Computed values

| formula | case | method | remark | result |
|---|---|---|---|---|
| (10-10)-oriented β-Si3N4 whose initially bare surface has lost 2 N and gained 3 O at each of 2.3 sites per nm² | reaction 2 N(surface) + 3 H2O(g) → 3 O(surface) + 2 NH3(g), periodic surface cell, 1.32 nm² in area | rev-vdW-DF2//r2SCAN+rVV10 | not checked against measurements; a rebuilt layer, which a real surface needn't reach | average ΔE of reaction over the coverage range from zero to the present coverage -6.78 eV; average reaction energy from 1.5 per nm² to this coverage -6.43 eV |
| F-covered Ge(100) at 9.4 F atoms/nm², starting from the clean p(2×2) buckled-dimer surface | reaction HF(g) → F(surface) + 1/2 H2(g), periodic surface cell, 1.28 nm² in area | HSE06//r2SCAN+rVV10 | r2SCAN+rVV10 missed its lab check on metals; a rebuilt layer, which a real surface needn't reach | average ΔE of reaction over the coverage range from zero to the present coverage -0.59 eV |
| clean Al(110) surface after uptake of 1.1 N atoms/nm² | reaction N(g) → N(surface), periodic surface cell, 0.90 nm² in area | RPBE//r2SCAN+rVV10 | r2SCAN+rVV10 missed its lab check | average ΔE of reaction over the coverage range from zero to the present coverage -5.75 eV |
| F/NiAl(110) with 4.3 F atoms nm⁻² adsorbed on the originally clean surface | reaction 1/2 F2(g) → F(surface), periodic surface cell, 0.92 nm² in area | r2SCAN+rVV10 | this method missed its lab check; a rebuilt layer, which a real surface needn't reach | average ΔE of reaction over the coverage range from zero to the present coverage -4.13 eV; average reaction energy from 1.1 per nm² to this coverage -4.24 eV |
| initially bare TiN(100), after adsorbing 1.4 H per nm² | reaction 1/2 H2(g) → H(surface), 0.71 nm² cell | RPBE//r2SCAN+rVV10 | not checked against measurements | average ΔE of reaction over the coverage range from zero to the present coverage 0.33 eV |
| initially bare, fully dehydroxylated (siloxane-bridged) α-quartz SiO2(0001) after loss of 3.5 O/nm² and uptake of 2 F per O lost | reaction O(surface) + 2 HF(g) → 2 F(surface) + H2O(g), periodic surface cell, 1.44 nm² in area | r2SCAN+rVV10 | not checked against measurements; a rebuilt layer, which a real surface needn't reach | average ΔE of reaction over the coverage range from zero to the present coverage -1.64 eV; average reaction energy from 2.8 per nm² to this coverage -2.77 eV |
| clean W(110) surface after uptake of 10.6 Cl atoms/nm² | reaction 1/2 Cl2(g) → Cl(surface), periodic surface cell, 0.85 nm² in area | rev-vdW-DF2//r2SCAN+rVV10 | r2SCAN+rVV10 missed its lab check | average ΔE of reaction over the coverage range from zero to the present coverage -2.42 eV; average reaction energy from 7.1 per nm² to this coverage -1.89 eV |
| reconstructed, F-bearing fluorinated wurtzite ZnO(10-10) after substitution of F for O (4.5 O sites per nm², 2 F per site) | reaction O(surface) + 2 HF(g) → 2 F(surface) + H2O(g), periodic surface cell, 1.34 nm² in area | RPBE//r2SCAN+rVV10 | not checked against measurements; a rebuilt layer, which a real surface needn't reach | average ΔE of reaction over the coverage range from zero to the present coverage -0.62 eV; average reaction energy from 3.0 per nm² to this coverage -0.32 eV |
| amorphous HfO2 with 6.7 OH per nm², after replacing 0.8 OH per nm² by Br | reaction OH(surface) + 1/2 Br2(g) → Br(surface) + 1/2 O2(g) + 1/2 H2(g), 1.20 nm² cell | RPBE//r2SCAN+rVV10 | not checked against measurements; one patch of a glass that a learned potential made | average ΔE of reaction over the coverage range from zero to the present coverage 1.23 eV |
| rearranged bare (010) surface of β-Ga2O3 after fluorine replaces 2.9 oxygen atoms per square nanometer in a ratio of 2 F to one O | reaction O(surface) + 2 HF(g) → 2 F(surface) + H2O(g), periodic surface cell, 1.37 nm² in area | rev-vdW-DF2//r2SCAN+rVV10 | not checked against measurements; a rebuilt layer, which a real surface needn't reach | average ΔE of reaction over the coverage range from zero to the present coverage -1.87 eV; average reaction energy from 0.7 per nm² to this coverage -1.82 eV |
| dimerized Si0.5Ge0.5(100) (2×1) with one Cl at each end of every dimer, after O adsorption at an areal density of 3.3 atoms per nm² | reaction H2O(g) → O(surface) + H2(g), periodic surface cell, 1.23 nm² in area | r2SCAN+rVV10 | this method missed its lab check on metals; a rebuilt layer, which a real surface needn't reach; one random arrangement of the alloy | average ΔE of reaction over the coverage range from zero to the present coverage -1.37 eV |
| clean Ir(111) surface after uptake of 11.8 H atoms/nm² | reaction 1/2 H2(g) → H(surface), periodic surface cell, 0.76 nm² in area | r2SCAN+rVV10 | this method missed its lab check | average ΔE of reaction over the coverage range from zero to the present coverage -0.52 eV; average reaction energy from 7.9 per nm² to this coverage -0.42 eV |
| rearranged form of fluorinated monoclinic ZrO2(-111), with F, after replacing 1.5 O per nm² by 2 F each | reaction O(surface) + 2 HF(g) → 2 F(surface) + H2O(g), 1.33 nm² cell | rev-vdW-DF2//r2SCAN+rVV10 | not checked against measurements; a rebuilt layer, which a real surface needn't reach | average ΔE of reaction over the coverage range from zero to the present coverage -1.17 eV; average reaction energy from 0.8 per nm² to this coverage -1.39 eV |
| AlN(10-10), with one OH on each top Al and one H on each top N, after replacing 1.1 OH per nm² by Cl | reaction OH(surface) + 1/2 Cl2(g) → Cl(surface) + 1/2 O2(g) + 1/2 H2(g), periodic surface cell, 0.93 nm² in area | RPBE//r2SCAN+rVV10 | not checked against measurements; the starting surface has a lower form | average ΔE of reaction over the coverage range from zero to the present coverage 1.34 eV |
| clean Ag(111) surface after uptake of 13.9 Cl atoms/nm² | reaction HCl(g) → Cl(surface) + 1/2 H2(g), periodic surface cell, 0.86 nm² in area | r2SCAN+rVV10 | this method missed its lab check; a rebuilt layer, which a real surface needn't reach | average ΔE of reaction over the coverage range from zero to the present coverage -0.56 eV |
| clean Cu(100) surface after uptake of 11.8 Br atoms/nm² | reaction HBr(g) → Br(surface) + 1/2 H2(g), periodic surface cell, 1.01 nm² in area | rev-vdW-DF2//r2SCAN+rVV10 | r2SCAN+rVV10 missed its lab check; a rebuilt layer, which a real surface needn't reach | average ΔE of reaction over the coverage range from zero to the present coverage -0.91 eV |